## rhombohedral RbIO3 (11-20) on trigonal ZrS2 (0001)
r2SCAN+rVV10 results
work of separation: 0.23 J/m²
shortest distance across: 2.98 Å
interface dipole: 0.01 eV

## tetragonal HgCdTe2 (100) [zincblende (110)] on tetragonal ZnP2 (001)
r2SCAN+rVV10 results
work of separation: 0.42 J/m²
shortest distance across: 2.49 Å
interface dipole: 0.19 eV

## cubic MgAg (100) on tetragonal NbRu (101)
r2SCAN+rVV10 results
work of separation: 2.64 J/m²
shortest distance across: 2.72 Å
contact potential: -0.33 eV

## orthorhombic Pd3S (001) on monoclinic MgGeO3 (110)
r2SCAN+rVV10 results
remark: this method failed a lab check: work of separation
work of separation: 0.73 J/m²

## AgMg (110)/Zr-terminated orthorhombic perovskite-type CaZrO3 (010)
r2SCAN+rVV10 results
remark: this method failed a lab check: a work of adhesion's change between two substrates
work of separation: 1.09 J/m²
work of adhesion (at most twice the metal's surface energy): 1.09 J/m²
contact angle: 90 degrees

## rhombohedral Ga2O3 (0001) on rhombohedral Bi2GeTe4 (0001)
r2SCAN+rVV10 results
work of separation: 0.40 J/m²
shortest distance across: 2.77 Å
interface dipole: 0.63 eV

## CuAu (101)/rutile-type IrO2 (100)
r2SCAN+rVV10 results
work of separation: 2.17 J/m²
work of adhesion (at most twice the metal's surface energy): 2.17 J/m²
spacing: 1.69 Å

## P31c Ge3N4(10-10) on F-43m AlAs(110)
r2SCAN+rVV10 results
work of separation: 2.43 J/m²
shortest distance across: 1.83 Å
interface dipole: 0.11 eV

## cubic Mo3Ge (111) on trigonal HfS2 (0001)
r2SCAN+rVV10 results
remark: this method failed a lab check: work of separation
work of separation: 1.70 J/m²

## cubic AlAs (110) on tetragonal ZnSnAs2 (110)
r2SCAN+rVV10 results
work of separation: 1.73 J/m²
shortest distance across: 2.45 Å
interface dipole: -0.01 eV

## hexagonal BN (0001) on trigonal Se (10-10)
r2SCAN+rVV10 results
work of separation: 0.27 J/m²
shortest distance across: 3.45 Å
interface dipole: -0.14 eV

## hexagonal Cd (0001) on triclinic In4Sn3O12 (001)
r2SCAN+rVV10 results
remark: this method failed a lab check: work of separation
work of separation: 1.14 J/m²

## Ir (111)/TiO2 (001) (brookite type)
r2SCAN+rVV10 results
remark: this method failed a lab check: a work of adhesion's change between two substrates
work of separation: 1.42 J/m²
work of adhesion (at most twice the metal's surface energy): 1.42 J/m²
contact angle: 121 degrees

## P63/mmc Ru(0001) on Fm-3m ZrO2(111)
r2SCAN+rVV10 results
remark: this method failed a lab check: work of separation
work of separation: 1.49 J/m²

## P63/mmc Sr(10-11) on P63/mmc PtSn(10-10)
r2SCAN+rVV10 results
work of separation: 1.98 J/m²
shortest distance across: 2.96 Å
contact potential: -1.94 eV

## R-3m PdCoO2(01-12) on P63mc ZnO(10-10)
r2SCAN+rVV10 results
remark: this method failed a lab check: work of separation
work of separation: 1.44 J/m²

## cubic Cu3Au (100) on hexagonal NiSb (10-11)
r2SCAN+rVV10 results
work of separation: 2.81 J/m²
shortest distance across: 2.29 Å
contact potential: 0.02 eV

## Ag (111)/N-terminated TaN (11−21) (ε-TaN type)
r2SCAN+rVV10 results
work of separation: 1.69 J/m²
work of adhesion (at most twice the metal's surface energy): 1.69 J/m²
contact angle: 69 degrees
spacing: 1.95 Å

## Pd(001) on GaPO4(01−12) (berlinite structure)
r2SCAN+rVV10 results
remark: this method failed a lab check: a work of adhesion's change between two substrates
work of separation: 0.92 J/m²
work of adhesion (at most twice the metal's surface energy): 0.92 J/m²
contact angle: 124 degrees

## tetragonal CuAl2 (101) on orthorhombic ScGe2 (001)
r2SCAN+rVV10 results
work of separation: 1.99 J/m²
shortest distance across: 2.31 Å
contact potential: 0.40 eV

## Nb (110)/α-MoB-type MoB (110)
r2SCAN+rVV10 results
remark: this method failed its lab check
work of separation: 4.56 J/m²
work of adhesion (at most twice the metal's surface energy): 4.56 J/m²
contact angle: 33 degrees

## Pt (111)/GeO2 (100) (rutile type)
r2SCAN+rVV10 results
remark: this method failed a lab check: a work of adhesion's change between two substrates
work of separation: 0.55 J/m²
work of adhesion (at most twice the metal's surface energy): 0.55 J/m²
contact angle: 137 degrees

## α-Ga (001) on orthorhombic ZrGe2 (010)
r2SCAN+rVV10 results
work of separation: 2.24 J/m²
shortest distance across: 2.80 Å
contact potential: 0.55 eV

## Sn (100)/rock salt-type ZrN (110)
r2SCAN+rVV10 results
work of separation: 2.06 J/m²
work of adhesion (at most twice the metal's surface energy): 1.19 J/m²
contact angle: 0 degrees
spacing: 2.42 Å